| Formula | Space group | Case | Theory | Remark | E(ε) − E(0) [meV atom⁻¹] | Uniaxial stress σ (positive in tension) [GPa] |
|---|---|---|---|---|---|---|
| Ru3 Ta1 | Pm-3m, cubic | under uniaxial strain of +1% in the [110] direction | r2SCAN meta-GGA | doubtful: the k-mesh, or the interpolation on it, may be too coarse | 1.475 | 3.465 |
| Al4 As3 P1 | P-43m, cubic | +2% [001] uniaxial strain, lateral dimensions fixed | DFT (PBEsol) | - | 3.022 | 2.224 |